With RPBE//r2SCAN+rVV10, we obtain for the reaction SiCl3* + H* → SiCl2* + HCl(g) (elimination from an adsorbed fragment; the group's Cl leaves with the other site's H, and its Si atom bonds to that site) at two bonded surface atoms (Si-SiCl3 and Si-H) on otherwise H-covered Si(110) (1.25 nm² cell) (remark: not checked against measurements) an energy barrier of 2.80 eV and a reverse barrier from the adsorbed products of 0.80 eV.
Calculations on Ru migration by the interstitial mechanism in MoC in P-6m2 with PBEsol on r2SCAN geometries (remark: not checked against measurements) yield a migration energy in the (001) plane of 1.27 eV, an upper limit on the migration energy for diffusion in all three dimensions of 3.25 eV and a highest saddle-point energy along the Ru diffusion path relative to bulk Ru of 10.23 eV.
With RPBE//r2SCAN+rVV10, we obtain for the reaction La(NMe2)2* + F* + Ga(NMe2)3(g) → La(NMe2)3* + GaF(NMe2)2(g) at a top La atom (originally bonded to 9 F) on (0001)-oriented LaF$_{3}$ surface (1.33 nm² cell) (remark: not checked against measurements; a state may be metastable) a ΔE$_{uptake}$ of the ligand of 2.00 eV.
With ωB97M-V//r2SCAN+rVV10, we obtain for the reaction N-H* + AlMe2(OiPr) → N-AlMe(OiPr)* + CH4 (first ligand exchange) on NH$_{2}$-covered α-cristobalite SiO$_{2}$(101) (4.9 groups per 100 Å²) (1.63 nm² cell) (remark: r2SCAN+rVV10 missed its lab check on barriers; the surface is metastable, as it has a lower form) an activation barrier from the adsorbed state of 1.45 eV, an apparent activation energy (TS relative to the separated reactants) of -0.17 eV and a reverse barrier from the adsorbed products of 2.22 eV.